DFT results

Task: estimate the HSE06 on r²SCAN geometries result for an O atom (bonded to 1 In, 1 Ga and 1 Zn; 2.38 Å from the defect) at an O vacancy (charge 0; the missing O was bonded to 2 In and 2 Ga; nearest metals Ga at 1.7 Å, In at 1.8 Å, In at 2.4 Å, Ga at 2.5 Å and In at 3.3 Å) in low-density a-InGaZnO4 model with ρ = 5.53 g·cm⁻³ (remark: such values missed their lab check; a learned potential made the glass).
Answer: C_Q (e²qQ/h) of ¹⁷O 5.90 MHz